Simulation summary

At the GFN1-xTB (tight binding) level, Ga5BAs6 (space group P3m1, no. 156) ((10-10) biaxial strain, ε = +3%) shows an energy relative to the unstrained cell of 14.22 meV/atom and a mean in-plane stress, positive in tension of 3.329 GPa.

At the DFT-LDA level, CuAu-ordered Al0.5Ga0.5As ([100] axis strained uniaxially by -1%) shows an energy relative to the unstrained cell of 0.824 meV/atom and a uniaxial stress, positive in tension of -1.181 GPa.

At the PET-MAD-S 1.6 (machine-learned potential) level, MnCo (space group P-6m2) (-1.5% uniaxial strain along [0001]) shows an energy relative to the unstrained cell of 2.925 meV/atom and a uniaxial stress, positive in tension of -6.144 GPa.

At the GGA-PBEsol level, Li3Bi (space group P63/mmc) (+0.8% uniaxial strain along [11-20]) shows an energy relative to the unstrained cell of 0.163 meV/atom and a uniaxial stress, positive in tension of 0.509 GPa.

According to GGA-PBE, tetragonal perovskite NbKO3 (uniaxially strained by +2.4% along [100], zero transverse strain) has an energy relative to the unstrained cell of 7.516 meV/atom and a uniaxial stress, positive in tension of 7.201 GPa.

At the MACE-MPA-0 (machine-learned potential) level, CoMnGeSi (space group P21, no. 4) ((001) biaxial strain, ε∥ = +2%, ε⊥ = 0) shows an energy relative to the unstrained cell of 9.593 meV/atom and a mean in-plane stress, positive in tension of 6.041 GPa.

According to PET-OMat-S (machine-learned potential), ordered In1.5Al0.5O3 (space group R3, no. 146) ((0001) biaxial strain, ε = -1.6%) has an energy relative to the unstrained cell of 6.862 meV/atom and a mean in-plane stress, positive in tension of -5.657 GPa.

According to PET-OMAD-S (machine-learned potential), ordered Ta0.5Nb0.5N (space group P-6m2, no. 187) ((0001) biaxial strain, ε = +1%) has an energy relative to the unstrained cell of 3.704 meV/atom and a mean in-plane stress, positive in tension of 5.587 GPa.

At the rev-vdW-DF2 level, MoSeTe (space group P3m1) (-0.75% biaxial strain in the (0001) plane) shows an energy relative to the unstrained cell of 1.596 meV/atom and a mean in-plane stress, positive in tension of -1.397 GPa.

At the PBE+D3(BJ) level, Na2O (space group Pnma, no. 62) ([100] axis strained uniaxially by +3%) (remark: doubtful: it includes the strain energy of another functional's geometry) shows an energy relative to the unstrained cell of 5.639 meV/atom.

At the DFT-LDA level, Nb2TaCN2 (space group C2, no. 5) ((100) biaxial strain, ε = +2.4%) (remark: doubtful) shows an energy relative to the unstrained cell of 23.58 meV/atom.

At the PET-OMAD-S (machine-learned potential) level, NbTaO5 (space group Pm, no. 6) ((001) biaxial strain, ε = +0.8%) shows an energy relative to the unstrained cell of 2.372 meV/atom and a mean in-plane stress, positive in tension of 3.447 GPa.

According to GFN1-xTB (tight binding), Ni4CoSi10 (space group R-3m, no. 166) ([0001] axis strained uniaxially by +0.75%) has an energy relative to the unstrained cell of 0.252 meV/atom and a uniaxial stress, positive in tension of 0.519 GPa.

According to PET-OMat-S (machine-learned potential), NiPtF6 (space group R-3) (+1.5% biaxial strain in the (0001) plane, other dimensions held) has an energy relative to the unstrained cell of 1.186 meV/atom and a mean in-plane stress, positive in tension of 0.965 GPa.

According to GFN1-xTB (tight binding), ordered Pb3Hg0.5Zn0.5Se4 (space group P2/m, no. 10) ((001) biaxial strain, ε = +1.2%) has an energy relative to the unstrained cell of 1.921 meV/atom and a mean in-plane stress, positive in tension of 1.030 GPa.

According to PET-OMat-S (machine-learned potential), Ge5C3 (space group P-43m, no. 215) ([001] axis strained uniaxially by -2%) has an energy relative to the unstrained cell of 3.029 meV/atom and a uniaxial stress, positive in tension of -3.385 GPa.

According to PBE+D3(BJ), hexagonal close-packed Ag ((0001) biaxial strain, ε = +1.5%) (remark: doubtful) has an energy relative to the unstrained cell of 3.977 meV/atom.

According to SevenNet-0 (machine-learned potential), Ruddlesden–Popper TiLaKO4 ((001) biaxial strain, ε = -1.6%) has an energy relative to the unstrained cell of 3.458 meV/atom and a mean in-plane stress, positive in tension of -2.407 GPa.

At the GGA-PBE level, ZnGeN2 (space group P3m1, no. 156) ((10-10) biaxial strain, ε∥ = +2.4%, ε⊥ = 0) shows an energy relative to the unstrained cell of 13.60 meV/atom and a mean in-plane stress, positive in tension of 7.234 GPa.

At the PET-OMat-S (machine-learned potential) level, ordered Hf0.125Ti0.875Si (space group Cm, no. 8) (uniaxially strained by -2.4% along [010], zero transverse strain) shows an energy relative to the unstrained cell of 7.133 meV/atom and a uniaxial stress, positive in tension of -6.381 GPa.

According to GFN1-xTB (tight binding), Ti8N5 (space group P-4m2) (-1.5% biaxial strain in the (100) plane) has an energy relative to the unstrained cell of 3.090 meV/atom and a mean in-plane stress, positive in tension of -3.367 GPa.

According to r2SCAN meta-GGA, Bi2Mg2Ca (space group P-3m1, no. 164) ([1-100] axis strained uniaxially by +1%) has an energy relative to the unstrained cell of 0.597 meV/atom and a uniaxial stress, positive in tension of 0.648 GPa.

At the PET-OMAD-S+D3(BJ) (machine-learned potential) level, BiF3 (space group Pnma, no. 62) ((001) biaxial strain, ε∥ = +2%, ε⊥ = 0) shows an energy relative to the unstrained cell of 6.876 meV/atom and a mean in-plane stress, positive in tension of 3.712 GPa.

At the PET-OMat-S (machine-learned potential) level, beta-PtO2 (space group Pnnm) (+2.4% biaxial strain in the (001) plane, other dimensions held) shows an energy relative to the unstrained cell of 15.53 meV/atom and a mean in-plane stress, positive in tension of 8.774 GPa.

According to GGA-PBEsol, ordered Ba0.5Sr0.5ZrO3 (space group Fm-3m, no. 225) ((111) biaxial strain, ε = -0.8%) has an energy relative to the unstrained cell of 1.862 meV/atom and a mean in-plane stress, positive in tension of -2.381 GPa.

According to rigid-ion Morse (force field), Ba2TiSnO6 (space group P4/mmm) (-1.5% biaxial strain in the (001) plane) has an energy relative to the unstrained cell of 5.051 meV/atom and a mean in-plane stress, positive in tension of -4.118 GPa.

At the PBE+D3(BJ) level, rock-salt BaTe (space group Fm-3m) (-1.5% uniaxial strain along [111]) shows an energy relative to the unstrained cell of 0.871 meV/atom and a uniaxial stress, positive in tension of -0.410 GPa.

At the DFT-LDA level, vacancy-ordered double perovskite Cs2TeCl6 (space group Fm-3m) (-1.5% uniaxial strain along [110]) shows an energy relative to the unstrained cell of 0.605 meV/atom and a uniaxial stress, positive in tension of -0.470 GPa.

According to MACE-MPA-0 (machine-learned potential), a two-dimensional crystal of MoReW2O8 (biaxial in-plane strain ε = -0.75%) has an energy relative to the unstrained cell of 1.683 meV/atom and a mean in-plane stress, positive in tension of -1.338 N/m.

At the PET-OMat-S (machine-learned potential) level, InP ((001) biaxial strain, ε∥ = +2%, ε⊥ = 0) shows an energy relative to the unstrained cell of 8.192 meV/atom and a mean in-plane stress, positive in tension of 2.364 GPa.

According to GGA-PBEsol, PtRbCsI6 (space group F-43m, no. 216) ((111) biaxial strain, ε = -0.8%) has an energy relative to the unstrained cell of 0.439 meV/atom and a mean in-plane stress, positive in tension of -0.217 GPa.

According to CHGNet 0.3.0 (machine-learned potential), kesterite-type ZnCu2GeSe4 ((100) biaxial strain, ε = -4.5%) has an energy relative to the unstrained cell of 7.963 meV/atom and a mean in-plane stress, positive in tension of -1.359 GPa.